Simulation summary

Formula  Symmetry  Case  Method  Remark  Result
amorphous ternary oxide containing indium and zinc in a mole ratio of 1 to 3  -  Zn atom (bonded to 4 O; 3.63 Å from the defect) at interstitial H (charge -1; as a hydroxyl; nearest metals Zn at 2.3 Å, Zn at 2.4 Å, Zn at 2.5 Å, Zn at 2.7 Å and Zn at 2.9 Å)  LAK on r²SCAN geometries  such values missed their lab check; a learned potential made the glass; it may ionize in a larger cell; metals trap two of the electrons, and in HSE06 such forms are almost never as stable as charge +1; includes a lasting rearrangement of the glass  ⁶⁷Zn C_Q -18.0 MHz
excess Rh atom dissolved in fluorosilicate glass (SiOF) at 7% F  -  defect charge 0, energetically preferred site of each cell, arithmetic mean over cells  r2SCAN  this method missed its lab check; the glass is a bond-switching model  d_min(Rh–X), X = any neighbouring atom 1.99 Å
a-Al₂O₃ on a-InGa₃Zn₂O₈  -  Zn atom (bonded to 1 H at 1.68 Å and 3 O at 1.92 to 2.06 Å; bonded to the added H; 0.3 Å into the amorphous InGa3Zn2O8 from the interface) at an O vacancy with added 2 H (charge +2; 0.9 Å into the amorphous InGa3Zn2O8 from the interface) in a stack  PBEsol ΔSCF on HSE06 geometries  atoms' shifts narrowly missed their lab check; one small model of the interface; includes a wider rearrangement of the stack  Zn 2p CLS vs. the same atom with the defect absent 0.79 eV; initial-state term of ΔE_B(Zn 2p) relative to the same atom in the defect-free model 1.07 eV; final-state component of the Zn 2p CLS vs. the same atom in the defect-free cell -0.28 eV
molybdenum  Im3̄m  Mo-site W impurity at the edge dislocation (b = 1/2⟨111⟩), b = 1/2⟨111⟩, ξ ∥ ⟨112⟩, (110) glide plane, defect repeated periodically every 7.7 Å along the line  PBEsol  the same calculation in r2SCAN missed its lab check in other metals; only the best place tried, as it's hardly bound or is repelled  defect–dislocation interaction energy, with attraction counted as positive 0.00 eV